{"formula": "Mg4Te3S", "sg": "Pmn21", "xc": "r²SCAN+rVV10", "bulk modulus [GPa]": 43}
{"formula": "Ba2Au3Sn4Bi", "sg": "P-4m2", "xc": "DFT (r2SCAN)", "states at the Fermi level per eV per atom of its element (Ba 5d)": 0.31, "states at the Fermi level per eV per atom of its element (Au 5d)": 0.084, "states at the Fermi level per eV per atom of its element (Sn 5s)": 0.042, "states at the Fermi level per eV per atom of its element (Sn 5p)": 0.43, "states at the Fermi level per eV per atom of its element (Bi 6s)": 0.085, "states at the Fermi level per eV per atom of its element (Bi 6p)": 0.22}
{"formula": "LiBiUS4", "sg": "Imma", "xc": "r²SCAN+rVV10", "hole mass (along a) [m_e]": 0.81}
{"formula": "NpP2BrO8", "sg": "P-1", "xc": "DFT (r2SCAN)", "sizes of spin moments (with spin-orbit coupling, Np) [μB]": 1.69, "net spin moment (with spin-orbit coupling) [μB per formula unit]": 1.87}
{"formula": "Ca2PuO5", "sg": "C2/c", "xc": "DFT (r2SCAN)", "electron mass (at 13° from the normal to the bc plane) [m_e]": 18, "electron mass (along b) [m_e]": 27}
{"formula": "aeschynite-type YCrWO6", "xc": "r²SCAN+U", "sizes of spin moments (with spin-orbit coupling, Cr) [μB]": 2.38}
{"formula": "InI2", "sg": "Pnna", "xc": "r²SCAN+rVV10", "bulk modulus [GPa]": 14}
{"formula": "Cs2TcBr4Cl2", "sg": "C2/m", "xc": "r²SCAN+rVV10", "electron density of states mass [m_e]": 13, "effective density of conduction states at 300 K [per cm³]": 1.2e+21, "distance to the next conduction band of its spin [eV]": 0.01, "hole mass [m_e]": 5.3, "hole density of states mass [m_e]": 6.0, "effective density of valence states at 300 K [per cm³]": 3.7e+20}